Q: What does r²SCAN (VASP, relaxed) give for substitutional Sb on Ge site 24 (7 Ti neighbors) in the amorphous Ti0.50(Si,Ge)0.50 contact layer on Si0.5Ge0.5 (wide sample 6)?
A: The segregation energy from the bulk is -1.08 eV, the shift of the electron barrier is 0.00682 eV and the volume added by the dopant is 5.45 Å³.

Q: What does HSE06 with spin–orbit coupling give for Se for Ge in plane 3 (site 5, with 2 Ge and 2 Si as neighbours) at a contact of amorphous Ti0.50(Si,Ge)0.50 on Si0.5Ge0.5, wide sample 7?
A: The segregation energy from the bulk is -1.86 eV and the shift of the electron barrier is -0.390 eV.

Task: estimate the r²SCAN (VASP, relaxed, spin orbit: False) result for In for Si in the film (site 11, with 7 Ti and 2 Si as neighbours) at a contact of amorphous Ti0.50Si0.50 on Si, sample 7.
Answer: segregation energy from the bulk -0.268 eV, shift of the electron barrier -0.0214 eV and volume added by the dopant 6.39 Å³

Task: estimate the r²SCAN (VASP, relaxed) result for the B-for-Si substitution in layer 1 of a-Ti0.33Si0.67/Si interface sample 3 (site 3, NN: 1 Ti + 4 Si).
Answer: segregation energy from the bulk -0.436 eV, shift of the electron barrier 0.267 eV and volume added by the dopant -10.2 Å³